According to PBE, LaAuBi2 in P4/nmm has a total magnetic moment per atom of 0.00 μ_B/atom. According to r2SCAN, ThBeGe in P6_3/mmc has a total magnetic moment per atom of 0.00 μ_B/atom. According to r2SCAN+rVV10, RbPtTl4Se2 in P4/mmm has a total magnetic moment per atom of 0.00 μ_B/atom. At the r2SCAN level, CsLi5S3 in Pnnm shows a total magnetic moment per atom of 0.00 μ_B/atom. At the r2SCAN level, Cs2CN2HCl in Pnma shows a total magnetic moment per atom of 0.00 μ_B/atom. At the r2SCAN level, FrLaO2 in P6_3/mmc shows a total magnetic moment per atom of 0.00 μ_B/atom. According to r2SCAN, Cs4(N3)3Br in P4/mbm has a total magnetic moment per atom of 0.00 μ_B/atom. At the r2SCAN level, Cs3V5O14 in P31m shows a total magnetic moment per atom of 0.00 μ_B/atom. According to r2SCAN+rVV10, CaPtBi in Pnma has a total magnetic moment per atom of 0.00 μ_B/atom. At the PBE level, BaPdSn in P2_13 shows a total magnetic moment per atom of 0.00 μ_B/atom. According to r2SCAN, SrPbS2 in R-3m has a total magnetic moment per atom of 0.00 μ_B/atom. According to r2SCAN, Na5Li2Hg in P4/nmm has a total magnetic moment per atom of 0.00 μ_B/atom.